Computed values

Calculations on trigonal K2TeO3 (space group P-3) (temperature: 250) with Boltzmann equation in r2SCAN yield an average lattice thermal conductivity at 250 K from the Boltzmann transport equation with r2SCAN of 1.01 W/mK, a minimum over directions of the lattice thermal conductivity κl at 250 K from r2SCAN Boltzmann transport of 0.86 W/mK, a ratio of largest to smallest principal lattice thermal conductivity at 250 K from the phonon Boltzmann equation at the r²SCAN level of 1.25, an average relative linewidth ⟨Γ/ω⟩ at 250 K from the r2SCAN phonon Boltzmann equation of 6.4 % and a coherence fraction κC/(κP + κC) at 250 K from r2SCAN BTE calculations of 26 %.